DFT results

interstitial H near the interface of SiO2 on Si(001) (model 2), 1.9 Å into the Si from interface 2, bonded to 2 Si at charge +1, bonded to 1 Si at charge -1; HISS (remark: one site in one model; the same calculation in HSE06 missed its lab check); transition level above valence band of Si (+1/0): 0.76 eV; transition level above valence band of Si (0/-1): 1.19 eV
silicon vacancy close to the Si(001)/Si<sub>3</sub>N<sub>4</sub> interface, 1.1 Å into the Si from interface 2, at a site bonded to 2 N + 2 Si; TASK (remark: one site in one model; includes a wider rearrangement of the stack; the same calculation in HSE06 missed its lab check); transition level above valence band of Si (+2/-1): 0.37 eV; transition level above valence band of Si (-1/-2): 0.71 eV
O vacancy near the interfaces of HfO<sub>2</sub> over SiO<sub>2</sub> on Si(001), site bound to 3 Hf in a-HfO<sub>2</sub>, 1.1 Å away from interface 2, the first between SiO<sub>2</sub> and HfO<sub>2</sub>; HISS (remark: one site in one model; a metastable level in HSE06; the same calculation in HSE06 missed its lab check); transition level above valence band of Si (+1/0): 1.12 eV